Computed values

[HSE06 ΔSCF on r2SCAN geometries] gallium(III) nitride, missing Ga atom, charge -3, atom: Ga with 4 N at 1.85 to 1.99 Å, 3.1 Å from the defect (remark: such values missed their lab check, which had only other elements): core-level Ga 2p binding-energy shift (relative to the perfect crystal) = -1.45 eV
[r2SCAN ΔSCF] amorphous InGaZnO4 generated with a cooling rate of 270 K/ps, Ga atom (neighbours O at 1.82, 1.83, 1.89 and 1.90 Å; nearest metal Ga at 2.81 Å), quenched sample no. 6, free of defects (remark: not checked against measurements; a learned potential made the glass): core-level Ga 2p binding-energy shift (relative to its element's mean in the defect-free film) = -0.01 eV
[r2SCAN ΔSCF on HSE06 geometries] GaN capped with Si3N4 on its polar surfaces, Ga atom (bonded to 3 N at 1.86 to 1.88 Å; 0.0 Å from the defect's centre; 1.1 Å into the GaN from the interface at the Ga face (0001) of GaN) at a Ga dangling bond (backed by three N) (charge +1; 1.1 Å into the GaN from the interface at the Ga face (0001) of GaN) in a stack (remark: atoms' shifts narrowly missed their lab check; one small model of the interface): core-level Ga 2p binding-energy shift (relative to the same atom without the defect) = 1.30 eV
[LAK ΔSCF on r2SCAN geometries] a-Ga-Zn-O (cation ratio Ga:Zn = 2:1), Ga atom (with a share of the trapped electrons; neighbours O at 1.88, 1.90 and 1.99 Å; nearest metal Ga at 2.40 Å; 3.27 Å from the defect) at an O vacancy holding one H (charge -1; as H on metal; the missing O was bonded to 3 Ga; nearest metals Ga at 1.9 Å, Ga at 1.9 Å, Ga at 2.3 Å, Zn at 3.2 Å and Ga at 3.3 Å) (remark: not checked against measurements; a learned potential made the glass; metals trap two of the electrons, and in HSE06 such forms are almost never as stable as charge +1; without the cell's charged background, about 0.2 eV higher per unit of positive charge): core-level Ga 2p binding-energy shift (relative to its element's mean in the defect-free film) = -0.61 eV
[HSE06 ΔSCF on r2SCAN geometries] a-In-Ga-O (cation ratio In:Ga = 3:1), Ga atom (neighbours O at 1.88, 1.90, 1.93, 1.95 and 2.12 Å; nearest metal In at 3.05 Å), quenched sample no. 1, free of defects (remark: not checked against measurements; a learned potential made the glass): core-level Ga 2p binding-energy shift (relative to its element's mean in the defect-free film) = -0.33 eV
[LAK ΔSCF on r2SCAN geometries] amorphous In-Ga-Zn oxide (In:Ga:Zn = 2:3:1), Ga atom (neighbours O at 1.96, 1.97, 2.00 and 2.04 Å; H at 1.63 and 1.78 Å; nearest metal Ga at 2.93 Å; 1.63 Å from the defect) at an O vacancy holding two H (charge 0; as two H on metals; the missing O was bonded to 1 In and 2 Ga; nearest metals Ga at 1.8 Å, In at 2.1 Å, Ga at 2.5 Å, Zn at 3.3 Å and Ga at 3.4 Å) (remark: not checked against measurements; a learned potential made the glass): core-level Ga 2p binding-energy shift (relative to its element's mean in the defect-free film) = -0.59 eV
[HSE06 ΔSCF on r2SCAN geometries] amorphous In-Ga-Zn oxide (In:Ga:Zn = 2:1:2), metal with a share of the trapped electrons at an O vacancy holding one H (charge -1; with two electrons trapped on metals) (remark: not checked against measurements; a learned potential made the glass; without the cell's charged background, about 0.2 eV higher per unit of positive charge; most sites may ionize in a larger cell; some sites aren't minima in HSE06; some sites include a lasting rearrangement of the glass; most sites are probably less stable than at charge +1): core-level Ga 2p binding-energy shift (relative to its element's mean in the defect-free film, mean over 5 sites where that is Ga) = -0.54 eV, core-level Ga 2p binding-energy shift (relative to its element's mean in the defect-free film, lowest of 5 sites where that is Ga) = -0.68 eV, core-level Ga 2p binding-energy shift (relative to its element's mean in the defect-free film, highest of 5 sites where that is Ga) = -0.41 eV
[r2SCAN ΔSCF] amorphous Ga-Zn oxide (Ga:Zn = 1:2), Ga atom (with a share of the trapped electrons; neighbours O at 1.83, 1.90 and 1.91 Å; nearest metal Ga at 2.46 Å; 1.74 Å from the defect) at an O vacancy holding one H (charge -1; as H on metal; the missing O was bonded to 2 Ga and 1 Zn; nearest metals Ga at 1.6 Å, Ga at 1.7 Å, Zn at 2.1 Å, Zn at 2.6 Å and Zn at 3.5 Å) (remark: not checked against measurements; a learned potential made the glass; metals trap two of the electrons, and in HSE06 such forms are almost never as stable as charge +1; without the cell's charged background, about 0.2 eV higher per unit of positive charge): core-level Ga 2p binding-energy shift (relative to its element's mean in the defect-free film) = -0.62 eV
[PBEsol ΔSCF on HSE06 geometries] a-Al2O3 on a-InGa3Zn2O8, Ga atom (bonded to 4 O at 1.86 to 1.93 Å; 2.0 Å from the defect's centre; 0.9 Å into the amorphous Al2O3 from the interface) at an O vacancy with added 2 H (charge +2; 0.9 Å into the amorphous InGa3Zn2O8 from the interface) in a stack (remark: atoms' shifts narrowly missed their lab check; one small model of the interface; includes a wider rearrangement of the stack): core-level Ga 2p binding-energy shift (relative to the same atom without the defect) = 0.27 eV, initial-state part of the Ga 2p shift (relative to the same atom without the defect) = 0.33 eV, final-state (screening) part of the Ga 2p shift (relative to the same atom without the defect) = -0.06 eV
[PBEsol ΔSCF on r2SCAN geometries] beta-gallium(III) oxide, complex of a native Ga interstitial and C incorporated on the O sublattice, charge +1, on the Ga site with 4 O at 1.84 to 1.87 Å and the O site with 3 Ga at 1.84 to 1.94 Å, atom: Ga with 1 C at 1.82 Å, 3 O at 1.87 to 1.94 Å and 1 Ga at 2.52 Å, part of the defect (remark: such values missed their lab check, which had only other elements): core-level Ga 2p binding-energy shift (relative to the mean over Ga's sites in the perfect crystal) = 0.11 eV
[LAK ΔSCF on r2SCAN geometries] amorphous In-Ga-Zn oxide (In:Ga:Zn = 1:2:1), Ga atom (neighbours O at 1.85, 1.88, 1.89 and 1.92 Å; nearest metal Zn at 2.77 Å; 2.91 Å from the defect) at an O vacancy (charge +2; the missing O was bonded to 1 In and 2 Ga; nearest metals In at 1.8 Å, Ga at 2.1 Å, Ga at 2.9 Å, Zn at 3.2 Å and Ga at 3.3 Å) (remark: not checked against measurements; a learned potential made the glass; without the cell's charged background, about 0.2 eV higher per unit of positive charge): core-level Ga 2p binding-energy shift (relative to its element's mean in the defect-free film) = 0.17 eV
[r2SCAN ΔSCF] amorphous InGaZnO_x (In/Ga/Zn molar ratio 1/3/6), Ga atom (with a share of the trapped electrons; neighbours O at 1.84, 1.90 and 1.90 Å; nearest metal Ga at 2.34 Å; 2.94 Å from the defect) at interstitial H (charge -1; as a hydroxyl; nearest metals Ga at 2.4 Å, Zn at 2.5 Å, Zn at 2.6 Å, Zn at 2.7 Å and Ga at 2.9 Å) (remark: not checked against measurements; a learned potential made the glass; metals trap two of the electrons, and in HSE06 such forms are almost never as stable as charge +1; includes a lasting rearrangement of the glass; without the cell's charged background, about 0.2 eV higher per unit of positive charge): core-level Ga 2p binding-energy shift (relative to its element's mean in the defect-free film) = -0.32 eV
[r2SCAN ΔSCF] a-Ga-Zn-O (cation ratio Ga:Zn = 5:1), Ga atom (with a share of the trapped electrons; neighbours O at 1.91, 1.93 and 1.93 Å; nearest metal Zn at 2.54 Å; 1.61 Å from the defect) at an O vacancy (charge 0; the missing O was bonded to 2 Ga and 2 Zn; nearest metals Zn at 1.6 Å, Ga at 1.6 Å, Zn at 2.2 Å, Ga at 2.3 Å and Ga at 3.2 Å) (remark: not checked against measurements; a learned potential made the glass): core-level Ga 2p binding-energy shift (relative to its element's mean in the defect-free film) = -0.66 eV
[r2SCAN ΔSCF] a-In-Ga-O (cation ratio In:Ga = 1:5), Ga atom (with a share of the trapped electrons; neighbours O at 1.84, 1.87 and 1.93 Å; nearest metal Ga at 2.43 Å; 4.58 Å from the defect) at an O vacancy holding one H (charge -1; as H on metal; the missing O was bonded to 3 Ga; nearest metals Ga at 1.9 Å, Ga at 2.0 Å, Ga at 2.6 Å, Ga at 3.2 Å and Ga at 3.4 Å) (remark: not checked against measurements; a learned potential made the glass; metals trap two of the electrons, and in HSE06 such forms are almost never as stable as charge +1; without the cell's charged background, about 0.2 eV higher per unit of positive charge): core-level Ga 2p binding-energy shift (relative to its element's mean in the defect-free film) = -0.30 eV
[HSE06 ΔSCF on r2SCAN geometries] amorphous InGaZnO_x (In/Ga/Zn molar ratio 1/4/1), Ga atom (neighbours O at 1.89, 1.91, 1.92, 1.94 and 2.20 Å; nearest metal Ga at 3.00 Å; 2.07 Å from the defect) at an O vacancy (charge +2; the missing O was bonded to 1 In and 2 Ga; nearest metals Ga at 2.1 Å, Ga at 2.3 Å, Ga at 2.5 Å, In at 2.9 Å and Ga at 2.9 Å) (remark: not checked against measurements; a learned potential made the glass; without the cell's charged background, about 0.2 eV higher per unit of positive charge): core-level Ga 2p binding-energy shift (relative to its element's mean in the defect-free film) = 0.81 eV
[HSE06 ΔSCF] a-HfO2 on a-InGaZn4O7, Ga atom (bonded to 3 O at 1.83 to 1.92 Å and 1 N at 1.91 Å; bonded to the added N; 0.5 Å into the amorphous InGaZn4O7 from the interface) at an O vacancy with added NH (charge 0; 1.2 Å into the amorphous InGaZn4O7 from the interface) in a stack (remark: atoms' shifts narrowly missed their lab check; one small model of the interface): core-level Ga 2p binding-energy shift (relative to the same atom without the defect) = -0.16 eV
[LAK ΔSCF on r2SCAN geometries] amorphous InGaZnO_x (In/Ga/Zn molar ratio 1/3/2), Ga atom (neighbours O at 1.80, 1.81 and 1.81 Å; H at 1.72 Å; nearest metal Zn at 2.97 Å; 1.72 Å from the defect) at an O vacancy holding one H (charge -1; as H on metal; the missing O was bonded to 2 In, 1 Ga and 1 Zn; nearest metals Ga at 1.8 Å, In at 1.9 Å, Zn at 2.6 Å, In at 3.0 Å and Ga at 3.6 Å) (remark: not checked against measurements; a learned potential made the glass; it may ionize in a larger cell; metals trap two of the electrons, and in HSE06 such forms are almost never as stable as charge +1; without the cell's charged background, about 0.2 eV higher per unit of positive charge): core-level Ga 2p binding-energy shift (relative to its element's mean in the defect-free film) = 0.06 eV
[HSE06 ΔSCF on r2SCAN geometries] amorphous InGaZnO_x (In/Ga/Zn molar ratio 1/1/4), Ga atom (neighbours O at 1.79, 1.82 and 1.87 Å; H at 1.77 Å; nearest metal In at 3.18 Å; 1.77 Å from the defect) at an O vacancy holding two H (charge +2; as one H on metal and a hydroxyl; the missing O was bonded to 2 Ga and 1 Zn; nearest metals Ga at 1.8 Å, Zn at 1.9 Å, Ga at 2.0 Å, Ga at 3.2 Å and Ga at 3.4 Å) (remark: not checked against measurements; a learned potential made the glass; without the cell's charged background, about 0.2 eV higher per unit of positive charge): core-level Ga 2p binding-energy shift (relative to its element's mean in the defect-free film) = 0.47 eV
[PBEsol ΔSCF on r2SCAN geometries] α-quartz SiO2 (space group P3221), Ga on Si's site next to S on O's site, charge -1, atom: Ga with 3 O at 1.80 to 1.82 Å and 1 S at 2.20 Å, part of the defect (remark: such values missed their lab check, which had only other elements): core-level Ga 2p binding-energy shift (relative to Ga on Si's site at charge -1) = 0.00 eV
[PBEsol ΔSCF on r2SCAN geometries] rutile SnO2 (space group P42/mnm), Ga on Sn's site next to a vacancy of O, charge +1, atom: Ga with 5 O at 1.84 to 1.98 Å, part of the defect (remark: such values missed their lab check, which had only other elements): core-level Ga 2p binding-energy shift (relative to Ga on Sn's site at charge -1) = 0.88 eV
[PBEsol ΔSCF on r2SCAN geometries] CuAu-I ordered In0.5Ga0.5As (space group P-4m2, tetragonal), gallium–arsenic divacancy, In and Ga in alternate (001) planes (the real alloy is mostly random), charge -2, atom: Ga with 3 As at 2.41 Å, 3.0 Å from the defect (remark: such values missed their lab check, which had only other elements; one k-point can split like atoms by about 0.3 eV): core-level Ga 2p binding-energy shift (relative to the perfect crystal) = -0.02 eV
[HSE06 ΔSCF on r2SCAN geometries] amorphous In-Ga-Zn oxide (In:Ga:Zn = 3:2:1), Ga atom (neighbours O at 1.82, 1.85, 1.85 and 1.86 Å; nearest metal Ga at 2.90 Å; 2.41 Å from the defect) at interstitial H (charge +1; as a hydroxyl; nearest metals Ga at 2.4 Å, Zn at 2.5 Å, Ga at 3.1 Å, In at 3.2 Å and Zn at 3.7 Å) (remark: not checked against measurements; a learned potential made the glass; without the cell's charged background, about 0.2 eV higher per unit of positive charge): core-level Ga 2p binding-energy shift (relative to its element's mean in the defect-free film) = 0.38 eV
[PBEsol ΔSCF on HSE06 geometries] Al2O3 on In0.5Ga0.5As(001) (cation-term.), Ga atom (bonded to 3 As at 2.38 to 2.45 Å; 3.1 Å from the defect's centre; 3.1 Å into the In0.5Ga0.5As from the interface) at an As vacancy (charge +1; 4.8 Å into the In0.5Ga0.5As from the interface) in a stack (remark: atoms' shifts narrowly missed their lab check; one small model of the interface; the alloy is an ordered stand-in): core-level Ga 2p binding-energy shift (relative to the mean line inside the In0.5Ga0.5As without the defect) = 0.47 eV, initial-state part of the Ga 2p shift (relative to the mean line inside the In0.5Ga0.5As without the defect) = 0.53 eV, final-state (screening) part of the Ga 2p shift (relative to the mean line inside the In0.5Ga0.5As without the defect) = -0.06 eV
[LAK ΔSCF on r2SCAN geometries] amorphous InGaZnO_x (In/Ga/Zn molar ratio 2/1/1), Ga atom (neighbours O at 1.81, 1.86 and 1.97 Å; H at 1.56 Å; nearest metal Zn at 2.87 Å; 1.56 Å from the defect) at an O vacancy holding two H (charge 0; as two H on metals; the missing O was bonded to 2 Ga and 1 Zn; nearest metals Ga at 1.9 Å, Zn at 1.9 Å, Ga at 2.2 Å, Ga at 2.8 Å and In at 3.6 Å) (remark: not checked against measurements; a learned potential made the glass; includes a lasting rearrangement of the glass): core-level Ga 2p binding-energy shift (relative to its element's mean in the defect-free film) = 0.29 eV